{"compound": "SrNi(SeO4)2(10-14)", "space_group": "R-3", "system": "terminated by O over O and O, from the bulk band edges", "method": "r2SCAN+U", "electron affinity [eV]": 4.14}
{"compound": "alpha-Al2O3", "system": "pair made of a substitutional C impurity at the Al site and a substitutional C impurity at the O site", "method": "r²SCAN", "remark": "the host may rearrange around C_Al–C_O(+7); C_Al–C_O(+7) may not be converged; C_O(+6) may not be converged; a level of C_Al–C_O may be missing", "binding energy (positive if they attract) (C_Al(+1) + C_O(+6) → C_Al–C_O(+7)) [eV]": 0.65}
{"compound": "valentinite (Sb2O3)", "system": "O vacancy, 4c site (0.25, 0.25, 0.52)", "method": "HSE", "transition level above valence band (+2/0) [eV]": 2.08, "transition level below conduction band (+2/0) [eV]": 1.11}
{"compound": "baddeleyite-type HfO2", "system": "pair made of a substitutional Mg impurity at the Hf site and a substitutional Mg impurity at the Hf site", "method": "HSE", "remark": "Mg_Hf–Mg_Hf(-4) may not be converged", "binding energy (positive if they attract) (Fermi level at mid-gap) [eV]": -0.71, "binding energy (positive if they attract) (Fermi level at the conduction band's bottom) [eV]": -0.71}
{"compound": "TaON", "space_group": "C2/m", "system": "F on O's site, site 4i at 0.14 0 0.51, in the growth that favours it most", "method": "r2SCAN with HSE06 band edges", "remark": "further charges may be stable", "formation energy with Fermi level in mid gap [eV]": -0.83}
{"compound": "C20H26O16Zn2(1-10)", "space_group": "P-1", "system": "terminated by O (out of ZnC3HO2) over H, C, O, ZnC3HO (out of ZnC3HO2) and CO, from the bulk band edges", "method": "r2SCAN+rVV10", "electron affinity [eV]": 3.22}
{"compound": "intermetallic PrRuSn(001)", "space_group": "Pnma", "system": "terminated by Pr over Sn", "method": "r²SCAN", "outer atoms move out from slab middle (Pr) [Å]": -0.35}
{"compound": "strontium tungsten oxide (SrWO4)", "space_group": "P4/nbm", "system": "substitutional F impurity at the O site", "method": "r2SCAN with HSE06 band edges", "remark": "further charges may be stable", "emission width at 300 K (hole capture at charge 0) [eV]": 0.60}